Computed values

According to GGA-PBEsol, NbBe2B2 (I4/mmm) (compare: mixture) has a volume calculated with the PBEsol functional of 8.54 A^3/atom and an E$_f$ (PBEsol) of -0.465 eV/atom.

According to GGA-PBEsol, Bi$_2$SnTe$_2$ (#164) (compare: elements) has a volume calculated with the PBEsol functional of 32.78 A^3/atom and an E$_f$ (PBEsol) of -0.187 eV/atom.